First-principles data

magnesium cadmium selenide MgCd₃Se₄ (space group P4̄3m) by r²SCAN and r²SCAN+rVV10 (remark: signs depend on the cell's orientation) → ionic contribution to the Pockels coefficient r41 -0.74 pm/V